Zr2ON2 (P1)
functional: DFT (r2SCAN)
elastic constant C11: 352 GPa
elastic constant C12: 145 GPa
elastic constant C13: 141 GPa
elastic constant C22: 344 GPa
elastic constant C23: 146 GPa
elastic constant C33: 344 GPa

FeCr₄V₅ (P4/mmm, tetragonal)
functional: DFT (r2SCAN)
elastic constant C11: 281 GPa
elastic constant C12: 54.8 GPa
elastic constant C13: 62.8 GPa
elastic constant C33: 288 GPa
elastic constant C44: 50.5 GPa
elastic constant C66: 62.6 GPa

C₈H₉F₂N₃O₄ (P2₁, monoclinic)
functional: r2SCAN+rVV10
elastic constant C44: 9.0 GPa
elastic constant C55: 15.0 GPa
elastic constant C66: 8.2 GPa
elastic constant C15: -0.4 GPa
elastic constant C25: -1.7 GPa
elastic constant C35: -6.8 GPa

C₇H₆BFO₂ (P1̄, triclinic)
functional: r2SCAN+rVV10
elastic constant C44: 5.5 GPa
elastic constant C55: 8.7 GPa
elastic constant C66: 6.9 GPa
elastic constant C14: -1.3 GPa
elastic constant C15: 1.2 GPa
elastic constant C16: -1.2 GPa

ordered Ba₃PI₁.₅Br₀.₅ (C2/m, monoclinic)
functional: r2SCAN+rVV10
elastic constant C11: 51.7 GPa
elastic constant C12: 16.2 GPa
elastic constant C13: 24.4 GPa
elastic constant C22: 51.6 GPa
elastic constant C23: 24.2 GPa
elastic constant C33: 41.6 GPa

divanadium trioxide (P1̄, triclinic)
functional: r2SCAN+U
elastic constant C24: 35.2 GPa
elastic constant C25: 8.3 GPa
elastic constant C26: -4.7 GPa
elastic constant C34: -22.1 GPa
elastic constant C35: 15.2 GPa
elastic constant C36: 8.3 GPa

Mn₃Ni₃Te₂O₁₆ (Cm, monoclinic)
functional: r2SCAN+U
elastic constant C11: 223 GPa
elastic constant C12: 70.1 GPa
elastic constant C13: 82.1 GPa
elastic constant C22: 249 GPa
elastic constant C23: 78.8 GPa
elastic constant C33: 230 GPa

InCu₂La₈ (C2/m, monoclinic)
functional: DFT (r2SCAN)
elastic constant C44: 18.4 GPa
elastic constant C55: 8.9 GPa
elastic constant C66: 24.4 GPa
elastic constant C15: -1.9 GPa
elastic constant C25: -4.3 GPa
elastic constant C35: -1.8 GPa

V₃FeO₈ (P1̄, triclinic)
functional: r2SCAN+U
elastic constant C44: 79.2 GPa
elastic constant C55: 65.6 GPa
elastic constant C66: 58.6 GPa
elastic constant C14: -0.1 GPa
elastic constant C15: -7.4 GPa
elastic constant C16: 2.0 GPa

InBeKCl₄ (P2₁/m, monoclinic)
functional: r2SCAN+rVV10
elastic constant C11: 30.7 GPa
elastic constant C12: 7.2 GPa
elastic constant C13: 11.2 GPa
elastic constant C22: 39.5 GPa
elastic constant C23: 10.2 GPa
elastic constant C33: 32.7 GPa

Ni₃MnP₄O₁₆ (Pm, monoclinic)
functional: r2SCAN+U
elastic constant C11: 160 GPa
elastic constant C12: 18.3 GPa
elastic constant C13: 47.0 GPa
elastic constant C22: 171 GPa
elastic constant C23: 19.9 GPa
elastic constant C33: 166 GPa

CaNi3(P2O7)2 (P21/c)
functional: r2SCAN+U
elastic constant C44: 68.1 GPa
elastic constant C55: 60.4 GPa
elastic constant C66: 63.2 GPa
elastic constant C15: -5.8 GPa
elastic constant C25: 2.0 GPa
elastic constant C35: 12.0 GPa

La₆Ge₂Sb₃Te (C2/m, monoclinic)
functional: r2SCAN+rVV10
elastic constant C44: 55.8 GPa
elastic constant C55: 23.8 GPa
elastic constant C66: 19.3 GPa
elastic constant C15: 16.2 GPa
elastic constant C25: -9.9 GPa
elastic constant C35: -7.3 GPa

YV2Ir2 (I4/mmm)
functional: DFT (r2SCAN)
elastic constant C11: 261 GPa
elastic constant C12: 123 GPa
elastic constant C13: 133 GPa
elastic constant C33: 255 GPa
elastic constant C44: 60.9 GPa
elastic constant C66: 60.4 GPa

Zn₂MgTeO₆ (C2/c, monoclinic)
functional: DFT (r2SCAN)
elastic constant C44: 85.8 GPa
elastic constant C55: 47.5 GPa
elastic constant C66: 34.8 GPa
elastic constant C15: -1.2 GPa
elastic constant C25: 17.9 GPa
elastic constant C35: -21.3 GPa

Fe₂Y₃Ge₄ (C2/m, monoclinic)
functional: DFT (r2SCAN)
elastic constant C44: 38.7 GPa
elastic constant C55: 54.1 GPa
elastic constant C66: 67.4 GPa
elastic constant C15: 8.1 GPa
elastic constant C25: 5.5 GPa
elastic constant C35: -13.2 GPa